DFT-PBEsol predicts that the Zr₂TiRh₃(001) surface in No. 71 (t_film = 21.9 Å) has a surface energy of 1.69 J/m².
DFT-PBEsol gives SrCuS₂ in No. 63 a volume of 22.2 Å³ per atom.
mBEEF predicts that V₆MoAl in No. 200 has a density of states within about 0.4 eV of the Fermi level of 1.033 states/eV per atom.
r²SCAN+rVV10 gives a neutral Sc vacancy in YScO3 in R-3 (40-atom cell) a net spin moment of the cell of 3 μB and a largest spin moment on one atom of 0.579 μB.